A surface O atom (bonded to Si, and to Ta of the adsorbate; 0.3 Å below the adsorbate-free surface's top heavy atom) beside the adsorbed product of the step O-TaCl4* + BEt3 → O-TaEtCl3* + BEt2Cl (earlier: TaCl5 binds at O-H and loses Cl as HCl) on α-cristobalite SiO2(101) with 4.9 single silanols per nm² (coverage 0.61 per nm²) was studied in r2SCAN on r2SCAN+rVV10 geometries (remark: the product may have lower forms), where its Bader charge of O (ground state) equals -1.35 e and its Bader charge of O (with the core hole, counting its charge) equals -0.81 e.

Within r²SCAN, interstitial Rh in monoclinic HfO2 (P21/c) (charge -1) is found to have a Bader charge of O (one atom 3.1 Å from the defect's centre, the higher in value of 2 sorts there) of -1.30 e and a Bader charge of Hf (one atom 4.9 Å from the defect's centre) of 2.64 e.

Within r2SCAN on r2SCAN+rVV10 geometries, a surface O atom (bonded to 2 Al, and to Ti of the adsorbate; accepting an H bond from O; level with the adsorbate-free surface's top heavy atom) beside the adsorbed product of the step O-H* + O-TiCl3* → (O)2TiCl2* + HCl (earlier: TiCl4 binds at O-H and loses Cl as HCl) on (0001)-oriented α-Al2O3 with its surface hydroxylated to 15.3 bridging OH per nm² (coverage 0.73 per nm²) (remark: the product may have lower forms) is found to have a Bader charge of O (ground state) of -1.36 e and a Bader charge of O (with the core hole, counting its charge) of -0.84 e.

Within r²SCAN, the Sn-Li pair (SnIn–LiZn) in Ga1 In1 O4 Zn1 (P2/m, monoclinic) (Ga and Zn ordered in rows, charge 0, on the In site with 6 O at 2.17 to 2.23 Å, atom: O with 1 Li at 2.00 Å, 1 Sn at 2.05 Å and 2 In at 2.16 to 2.18 Å, 2.0 Å from the defect) is found to have a Bader charge of O (ground state) of -1.29 e and a change in the Bader charge of O (from the perfect crystal) of -0.01 e.

The Ga-C pair (Ga_i–C_O) in β-Ga2O3 (charge +1, on the Ga site with 4 O at 1.84 to 1.87 Å and the O site with 3 Ga at 1.84 to 1.94 Å, atom: O with 4 Ga at 1.90 to 2.05 Å, 2.0 Å from the defect) was studied in r²SCAN, where its Bader charge of O (ground state) equals -1.31 e and its change in the Bader charge of O (from the perfect crystal) equals -0.01 e.